Compound	Case	Functional	Remark	Mean energy of formation per adspecies at a surface density of 5.0 nm⁻², relative to CH4(g), H2O(g) and H2(g) [eV]
Ru(0001) bearing an acac adlayer	1.59 nm² cell, acac: acetylacetonate	RPBE//rev-vdW-DF2	not checked against measurements; a forced packing, past saturation	7.68